## silanol-terminated SiO2 (α-cristobalite, (101) face) with 4.9 single ≡Si–OH sites per nm², N atom (bonded to 2 C and Al) of intact adsorbed Al(NMe2)3, adsorbed at an areal density of 0.61/nm²
r2SCAN ΔSCF on r2SCAN+rVV10 geometries results
remark: its lab check passed, but had no case like this; at best metastable, as a reacted form is lower
N 1s XPS binding energy referred to the vacuum level of the surface before adsorption and calibrated to a single measured peak: 403.23 eV

## β-Si3N4(0001) with 6.0 NH2 and 6.0 NH per nm², N atom (in C4H15HfN4; bonded to 2 C and Hf; one of 2 alike) of the adsorbed product of the step N-Hf(NMe2)3* + N2H4 → N-Hf(NMe2)2(NHNH2)* + HNMe2 (earlier: Hf(NMe2)4 binds at N-H and loses NMe2 as HNMe2), coverage 0.67 per nm²
PBEsol ΔSCF on r2SCAN+rVV10 geometries results
remark: its lab check passed, but had no case like this; the product may have lower forms
N 1s XPS binding energy referred to the vacuum level of the surface before adsorption and calibrated to a single measured peak: 401.43 eV
N 1s binding energy shift relative to the substrate peak: 0.88 eV

## pristine AlN(10-10)
r2SCAN ΔSCF on r2SCAN+rVV10 geometries results
remark: its lab check passed, but had no case like this
BE(N 1s) relative to E_vac for interior atoms ~4 Å beneath the surface (single-line experimental calibration): 401.11 eV

## Ir(111) (clean surface), N atom (in CH3N; bonded to C, and to 3 Ir of the surface) of the adsorbed product of the step NMe2* → NMe* + CH3* (earlier: NMe2 is adsorbed alone), adsorbed at an areal density of 0.98/nm²
RPBE ΔSCF on r2SCAN+rVV10 geometries results
remark: its lab check passed, but had no case like this; the product may have lower forms
N 1s core-level binding energy relative to EF (calibrated against one experimental peak): 398.28 eV

## HfO2(-111) (monoclinic, hydroxylated, 2.3 terminal OH nm⁻² + 2.3 bridging OH nm⁻²), N atom (in C4H12HfN2; bonded to 2 C and Hf, and to Hf of the surface) of the adsorbed product of the step O-H* + O-Hf(NMe2)3* → (O)2Hf(NMe2)2* + HNMe2 (earlier: Hf(NMe2)4 binds at O-H and loses NMe2 as HNMe2), adsorbed at an areal density of 0.76/nm²
HSE06 ΔSCF on r2SCAN+rVV10 geometries results
remark: its lab check passed, but had no case like this; the product may have lower forms
N 1s XPS binding energy referred to the vacuum level of the surface before adsorption and calibrated to a single measured peak: 403.15 eV

## bare cubic TaN(100), distorted, surface N atom (bonded to 5 Ta, and to Si of the adsorbate; 0.4 Å below the adsorbate-free surface's top heavy atom) beside reacted SiH4 (split into SiH2 (on N and Ta) and 2 × H (on Ta)), coverage 0.65 per nm²
RPBE ΔSCF on r2SCAN+rVV10 geometries results
remark: its lab check passed, but had no case like this; the thin slab distorts; the surface is metastable, as it has a lower form; the slab is probably too thin, so it may be 0.4 eV off; other products may be lower
N 1s core-level binding energy relative to EF (calibrated against one experimental peak): 397.98 eV
N 1s binding energy shift relative to the substrate peak: -0.47 eV

## clean wurtzite ZnO(10-10), N atom (in C2H6N; bonded to 2 C, and to 2 Zn of the surface) of the adsorbed product of the step SiMe3(NMe2) → SiMe3* + NMe2*, adsorbed at an areal density of 0.75/nm²
r2SCAN ΔSCF on r2SCAN+rVV10 geometries results
remark: its lab check passed, but had no case like this; the product may have lower forms
N 1s XPS binding energy referred to the vacuum level of the surface before adsorption and calibrated to a single measured peak: 403.07 eV

## Ru(0001) (clean surface), N atom (bonded to 2 C and Sn, and to Ru of the surface; one of 2 alike) of intact adsorbed Sn(NMe2)4, adsorbed at an areal density of 0.99/nm²
RPBE ΔSCF on r2SCAN+rVV10 geometries results
remark: its lab check passed, but had no case like this; partly dissociated, with a bond stretched by over 18%; at best metastable, as a reacted form is lower
N 1s core-level binding energy relative to EF (calibrated against one experimental peak): 397.65 eV

## clean Si(100)-p(2×2) surface with asymmetric dimers, N atom (bonded to 2 C and Ti; one of 2 alike) of intact adsorbed Ti(NMe2)4, adsorbed at an areal density of 0.85/nm²
PBEsol ΔSCF on r2SCAN+rVV10 geometries results
remark: its lab check passed, but had no case like this; partly dissociated, with a bond stretched by over 18%
N 1s XPS binding energy referred to the vacuum level of the surface before adsorption and calibrated to a single measured peak: 403.20 eV

## bare amorphous InGaZnO4, N atom (in C6H18N3Ti; bonded to 2 C and Ti) of reacted Ti(NMe2)4 (split into C6H18N3Ti (on O and Zn) and C2H6N (on Ga)), coverage 0.86 per nm²
HSE06 ΔSCF on r2SCAN+rVV10 geometries results
remark: its lab check passed, but had no case like this; one small patch, and a learned potential made the glass; other products may be lower
N 1s XPS binding energy referred to the vacuum level of the surface before adsorption and calibrated to a single measured peak: 404.72 eV

## Mo(110) (clean surface), N atom (in C6H18HfN3; bonded to 2 C and Hf) of the adsorbed product of the step Hf(NMe2)4 → Hf(NMe2)3* + NMe2*, adsorbed at an areal density of 0.89/nm²
RPBE ΔSCF on r2SCAN+rVV10 geometries results
remark: its lab check passed, but had no case like this; the product may have lower forms; the hole is probably overscreened in this small cell; a charge-transfer final state, so the main line may lie higher
N 1s core-level binding energy relative to EF (calibrated against one experimental peak): 398.21 eV

## fluorinated α-Al2O3(0001) surface with 15.3 bridging F atoms per nm², N atom (in NH; bonded to H, and to F and 2 Al of the surface) of reacted NH (turned into FHN (with F from the slab, on Al)), adsorbed at an areal density of 0.73/nm²
r2SCAN ΔSCF on r2SCAN+rVV10 geometries results
remark: its lab check passed, but had no case like this; other products may be lower
N 1s XPS binding energy referred to the vacuum level of the surface before adsorption and calibrated to a single measured peak: 406.85 eV